First-principles data

Compound & Case & Theory & Remark & Ionization potential [eV] \\
\hline
WSeTe & freestanding sheet, bilayer, parallel stacking, Te over W & HSE06 hybrid DFT & doubtful & 5.64 \\